Simulation summary

Crystal; Case; Theory; Remark; Log10 of the rate of crossing the barrier in s⁻¹ (from the gas at 1 Torr, per free site, 25 °C); Log10 of the rate of crossing the barrier in s⁻¹ (from the gas at 1 Torr, per free site, 250 °C); Log10 of the rate of crossing the barrier in s⁻¹ (from the gas at 1 Torr, per free site, 600 °C); Log10 of the rate constant of crossing the barrier in s⁻¹ (from the adsorbed state, 25 °C); Log10 of the rate constant of crossing the barrier in s⁻¹ (from the adsorbed state, 250 °C)
H-Si(110) surface with each top Si atom singly terminated; etch step (*Si)(*SiH)2SiCl + H2O(g) → (*Si)(*SiH)SiCl(OH) + *SiH2 (H2O breaking the Si-Si chain bond), cell area 1.25 nm²; transition-state theory on r2SCAN+rVV10; this method missed its lab check on barriers; -33.4; -18.0; -9.7; -27.8; -11.6